First-principles data

| formula | symmetry | case | method | result |
|---|---|---|---|---|
| tetragonal GaAlSc$_2$As$_4$ | P4/mmm | - | PBEsol | electronic DOS in a window of about ±0.2 eV centered on the Fermi energy 0.346 states/eV per atom |
| In3AlN2As2 | C2 | - | LDA | electronic DOS in a window of about ±0.2 eV centered on the Fermi energy 0.037 states/eV per atom |
| MoSnSe$_3$S | - | 2D form | PBEsol | electronic DOS in a window of about ±0.2 eV centered on the Fermi energy 0.310 states/eV per atom |
| Ta2NbVO10 | Pm | - | PBE | atomic volume 13.8 Å3/atom |